Compound	Symmetry	Method	Calculated bandgap [eV]
monoclinic LaZnGa	C2/m	r2SCAN meta-GGA	0.00
orthorhombic In3PTe3	Pmn21	G0W0 with spin-orbit coupling	0.68
orthorhombic Sr2Sn	Pnma	HSE06 hybrid DFT	0.53
rhombohedral Ca4Al2Si2O11	R-3c	HSE06 hybrid DFT	6.58
tetragonal LiMnVO4	P4122	r²SCAN+U	2.06
ReNi	P4/mmm	r2SCAN meta-GGA	0.00
monoclinic CuAlTeSe	Cc	r2SCAN meta-GGA	1.51
monoclinic CaSeO3	P21/c	HSE06 hybrid DFT	5.82